gaseous dichlorodioxochromium (CrO2Cl2), O atom (bonded to Cr; one of 2 alike), isolated-molecule calculation by PBEsol ΔSCF on r²SCAN+rVV10 geometries => O 1s BE (vs. E_vac, one-point calibration to experiment) 538.80 eV, O 1s core-level shift with respect to O bound to 2 H atoms in gaseous H₂O -1.10 eV
amorphous SiO₂ bearing 4.1 OH groups per square nanometer, surface O atom (bonded to Si, and to Si of the adsorbate; 0.3 Å below the adsorbate-free surface's top heavy atom; one of 2 alike) beside the adsorbed product of the step O-H* + O-SiHCl2* → (O)2SiHCl* + HCl (earlier: SiHCl3 binds at O-H and loses Cl as HCl), surface concentration Γ = 0.69 nm⁻² by r²SCAN ΔSCF on r²SCAN+rVV10 geometries (remark: its lab check passed, but had no case like this; one small patch, and a learned potential made the glass; the surface is metastable, as it has a lower form; the product may have lower forms) => O 1s core-electron binding energy (CEBE) from the adsorbate-free substrate's vacuum level on a scale anchored to one measured line 538.40 eV, O 1s binding energy shift relative to the substrate peak 0.19 eV, initial-state O 1s chemical shift referenced to the substrate signal 0.07 eV, relaxation contribution to the O 1s chemical shift with respect to the substrate peak 0.12 eV
HfO₂/SiO₂/Si(001), mean line of the regular O atoms inside the amorphous SiO2 on the channel's upper face in a stack by HSE06 ΔSCF (remark: one small model of the interface) => B.E. of the O 1s photoelectron line w.r.t. Ev of Si, after calibration to one measured line 531.96 eV
hydroxyl-covered monoclinic HfO₂(-111) with OH densities of 2.3 nm⁻² (terminal) and 2.3 nm⁻² (bridging), surface O atom (bonded to 3 Hf, and to Si of the adsorbate; 1.3 Å below the adsorbate-free surface's top heavy atom) beside reacted SiCl2 (split into ClSi (on Hf and O) and Cl (on Hf)), surface concentration Γ = 0.76 nm⁻² by HSE06 ΔSCF on r²SCAN+rVV10 geometries (remark: its lab check passed, but had no case like this; other products may be lower) => O 1s core-electron binding energy (CEBE) from the adsorbate-free substrate's vacuum level on a scale anchored to one measured line 536.21 eV, O 1s binding energy shift relative to the substrate peak 1.01 eV
pristine am-InGaZnO₄ surface, surface O atom (bonded to H, Ga and In; donating an H bond to O; 0.3 Å below the adsorbate-free surface's top heavy atom) beside reacted HBr (split into Br (on Zn) and H (on O)), surface concentration Γ = 0.86 nm⁻² by r²SCAN ΔSCF on r²SCAN+rVV10 geometries (remark: its lab check passed, but had no case like this; one small patch, and a learned potential made the glass; other products may be lower) => O 1s core-electron binding energy (CEBE) from the adsorbate-free substrate's vacuum level on a scale anchored to one measured line 538.31 eV, O 1s binding energy shift relative to the substrate peak 2.27 eV, initial-state O 1s chemical shift referenced to the substrate signal 1.36 eV, relaxation contribution to the O 1s chemical shift with respect to the substrate peak 0.91 eV
bare Ru(0001), O atom (bonded to C, and to 2 Ru of the surface) of intact adsorbed butanal, coverage 0.99 per nm² by r²SCAN ΔSCF on r²SCAN+rVV10 geometries (remark: its lab check passed, but had no case like this) => oxygen 1s electron binding energy below the Fermi level after calibration against a single experimental peak 530.87 eV
amorphous Al2O3 with 7.2 OH per nm², surface O atom (bonded to 2 Al, and to Ti of the adsorbate; 1.8 Å below the adsorbate-free surface's top heavy atom) beside intact adsorbed TiBr4, coverage 0.90 per nm² by r²SCAN ΔSCF on r²SCAN+rVV10 geometries (remark: its lab check passed, but had no case like this; one small patch, and a learned potential made the glass; the surface is metastable, as it has a lower form; partly dissociated, with a bond stretched by over 18%; a bond of the surface opens) => O 1s core-electron binding energy (CEBE) from the adsorbate-free substrate's vacuum level on a scale anchored to one measured line 535.52 eV, O 1s binding energy shift relative to the substrate peak -0.51 eV, initial-state O 1s chemical shift referenced to the substrate signal 0.24 eV, relaxation contribution to the O 1s chemical shift with respect to the substrate peak -0.75 eV
bare Cu(111), O atom (bonded to C and Si) of intact adsorbed Si(nPr)(OMe)3, coverage 0.67 per nm² by r²SCAN ΔSCF on r²SCAN+rVV10 geometries (remark: its lab check passed, but had no case like this) => oxygen 1s electron binding energy below the Fermi level after calibration against a single experimental peak 532.94 eV
hydroxylated (001) surface of anatase TiO₂ with 4.7 terminal OH groups per nm², surface O atom (bonded to Ti, and to In of the adsorbate; accepting an H bond from O; 0.1 Å below the adsorbate-free surface's top heavy atom) beside the adsorbed product of the step O-H* + InMe3 → O-InMe2* + CH4, surface concentration Γ = 0.78 nm⁻² by HSE06 ΔSCF on r²SCAN+rVV10 geometries (remark: its lab check passed, but had no case like this; the real surface's full reconstruction is left out; the product may have lower forms) => O 1s core-electron binding energy (CEBE) from the adsorbate-free substrate's vacuum level on a scale anchored to one measured line 535.39 eV, O 1s binding energy shift relative to the substrate peak -0.37 eV
4H-SiC(0001), with one OH on each top Si atom, surface O atom (bonded to H and Si; accepting an H bond from O, donating an H bond to O; level with the surface's top heavy atom; one of 12 alike) by r²SCAN ΔSCF on r²SCAN+rVV10 geometries (remark: an idealized termination) => O 1s BE (vs. E_vac, one-point calibration to experiment) 536.83 eV
bare (110) face of RuAl, O atom (bonded to C, and to Ru of the surface; one of 3 alike) of intact adsorbed dicobalt hexacarbonyl tert-butylacetylene, surface concentration Γ = 1.00 nm⁻² by PBEsol ΔSCF on r²SCAN+rVV10 geometries (remark: its lab check passed, but had no case like this; at best metastable, as a reacted form is lower) => oxygen 1s electron binding energy below the Fermi level after calibration against a single experimental peak 531.04 eV
hydroxylated β-Ga₂O₃(010) surface with 5.8 terminal and 5.8 bridging OH groups per nm², surface O atom (bonded to H and Ga, and to Hf of the adsorbate; 0.3 Å below the adsorbate-free surface's top heavy atom; one of 2 alike) beside the adsorbed product of the step O-H* + Hf(NEtMe)4 → O-Hf(NEtMe)3* + HNEtMe, surface concentration Γ = 0.73 nm⁻² by PBEsol ΔSCF on r²SCAN+rVV10 geometries (remark: its lab check passed, but had no case like this; the product may have lower forms) => O 1s core-electron binding energy (CEBE) from the adsorbate-free substrate's vacuum level on a scale anchored to one measured line 536.65 eV, O 1s binding energy shift relative to the substrate peak 0.88 eV
hydroxylated monoclinic ZrO₂(-111) surface (4.5 bridging OH/nm²), surface O atom (bonded to 3 Zr; 1.8 Å below the surface's top heavy atom; one of 3 alike) by r²SCAN ΔSCF on r²SCAN+rVV10 geometries (remark: its lab check passed, but had no case like this) => O 1s BE (vs. E_vac, one-point calibration to experiment) 534.34 eV, O 1s binding energy shift relative to the substrate peak -0.32 eV, initial-state O 1s chemical shift referenced to the substrate signal -0.40 eV, relaxation contribution to the O 1s chemical shift with respect to the substrate peak 0.08 eV
bare, unpassivated NiSi(010) (space group No. 62, Pnma setting, b shortest), O atom (bonded to H and O) of intact adsorbed H2O2, surface concentration Γ = 0.89 nm⁻² by RPBE ΔSCF on r²SCAN+rVV10 geometries (remark: its lab check passed, but had no case like this; the thin slab distorts; the surface is metastable, as it has a lower form; at best metastable, as a reacted form is lower) => oxygen 1s electron binding energy below the Fermi level after calibration against a single experimental peak 531.65 eV
bare (110) face of NiAl, O atom (in OH; bonded to H, and to Al and Ni of the surface; donating an H bond to O) of reacted acetic acid (split into C2H3O (on Al and Ni) and OH (on Al and Ni)), surface concentration Γ = 1.08 nm⁻² by r²SCAN ΔSCF on r²SCAN+rVV10 geometries (remark: its lab check passed, but had no case like this; other products may be lower) => oxygen 1s electron binding energy below the Fermi level after calibration against a single experimental peak 531.30 eV
clean Mo(110), O atom (bonded to C, and to Mo of the surface) of intact adsorbed W(CO)6, surface concentration Γ = 0.89 nm⁻² by r²SCAN ΔSCF on r²SCAN+rVV10 geometries (remark: its lab check passed, but had no case like this; partly dissociated, with a bond stretched by over 18%) => oxygen 1s electron binding energy below the Fermi level after calibration against a single experimental peak 530.99 eV
bare (100) face of MgO, O atom (in C5H7O2; bonded to C, and to Mg of the surface; accepting an H bond from O; one of 2 alike) of reacted acetylacetone (enol) (split into C5H7O2 (on Mg) and H (on O)), surface concentration Γ = 0.71 nm⁻² by r²SCAN ΔSCF on r²SCAN+rVV10 geometries (remark: other products may be lower) => O 1s core-electron binding energy (CEBE) from the adsorbate-free substrate's vacuum level on a scale anchored to one measured line 535.47 eV, O 1s binding energy shift relative to the substrate peak 1.60 eV, initial-state O 1s chemical shift referenced to the substrate signal 1.33 eV, relaxation contribution to the O 1s chemical shift with respect to the substrate peak 0.27 eV
bare rutile SnO2(110), O atom (in ClMoO2; bonded to Mo) of the adsorbed product of the step MoO2Cl2 → MoO2Cl* + Cl*, coverage 0.78 per nm² by HSE06 ΔSCF on r²SCAN+rVV10 geometries (remark: its lab check passed, but had no case like this; the product may have lower forms; less sure, as electrons probably drifted into a level that the hole pulls down) => O 1s core-electron binding energy (CEBE) from the adsorbate-free substrate's vacuum level on a scale anchored to one measured line 537.77 eV, O 1s binding energy shift relative to the substrate peak 0.77 eV
Si(100)-(2×1) with one OH and one H coadsorbed on each dimer in a non-alternating arrangement along the row, O atom (bonded to Mo; one of 2 alike) of intact adsorbed MoO2Cl2, surface concentration Γ = 0.85 nm⁻² by r²SCAN ΔSCF on r²SCAN+rVV10 geometries (remark: its lab check passed, but had no case like this; at best metastable, as a reacted form is lower; less sure, as electrons probably drifted into a level that the hole pulls down) => O 1s core-electron binding energy (CEBE) from the adsorbate-free substrate's vacuum level on a scale anchored to one measured line 535.19 eV
clean Co(0001), O atom (in C5O5W; bonded to C, and to Co of the surface; O-C 1.21 Å, O-surface Co 2.15 Å) of reacted W(CO)6 (split into C5O5W (on Co) and CO (on Co)), surface concentration Γ = 1.19 nm⁻² by RPBE ΔSCF on r²SCAN+rVV10 geometries (remark: its lab check passed, but had no case like this; other products may be lower) => oxygen 1s electron binding energy below the Fermi level after calibration against a single experimental peak 531.36 eV
amorphous Ta2O5 with 4.7 OH per nm², O atom (in Cl2HHfO; bonded to H and Hf; accepting an H bond from O) of the adsorbed product of the step O-HfCl3* + H2O → O-HfCl2(OH)* + HCl (earlier: HfCl4 binds at O-H and loses Cl as HCl), coverage 0.79 per nm² by PBEsol ΔSCF on r²SCAN+rVV10 geometries (remark: its lab check passed, but had no case like this; one small patch, and a learned potential made the glass; the surface is metastable, as it has a lower form; the product may have lower forms) => O 1s core-electron binding energy (CEBE) from the adsorbate-free substrate's vacuum level on a scale anchored to one measured line 536.18 eV, O 1s binding energy shift relative to the substrate peak 0.83 eV
(111) surface of iridium with 25% of its fcc hollows occupied by oxygen in a 2×2 superstructure, surface O atom (bonded to H and Ir, and to Si of the adsorbate; donating an H bond to Cl; 1.0 Å above the adsorbate-free surface's top heavy atom) beside reacted SiHCl3 (split into Cl2Si (on Ir and O), H (on O) and Cl (on Ir)), surface concentration Γ = 0.98 nm⁻² by r²SCAN ΔSCF on r²SCAN+rVV10 geometries (remark: its lab check passed, but had no case like this; other products may be lower) => oxygen 1s electron binding energy below the Fermi level after calibration against a single experimental peak 531.58 eV
amorphous Al2O3 between W(110) electrodes with 6.2 more O per nm², O atom (bonded to 1 Al at 1.80 Å and 2 W at 2.04 to 2.05 Å; 1.7 Å into the amorphous Al2O3 from the electrode's outer plane) in a stack by PBEsol ΔSCF on r²SCAN geometries (remark: atoms' shifts narrowly missed their lab check; one small model of the interface; the stack has a lower, rebuilt form; the oxide's binding energies are probably too high) => O 1s CEBE (zero at EF, scale calibrated to one measured line) 530.98 eV
TiN(111) slab capped by a complete O plane in place of the next N plane, with one O–H bond per three capping O atoms, surface O atom (bonded to 3 Ti, and to Hf of the adsorbate; 0.1 Å above the adsorbate-free surface's top heavy atom) beside intact adsorbed HfCl4, surface concentration Γ = 1.08 nm⁻² by RPBE ΔSCF on r²SCAN+rVV10 geometries (remark: its lab check passed, but had no case like this; an idealized termination) => oxygen 1s electron binding energy below the Fermi level after calibration against a single experimental peak 531.25 eV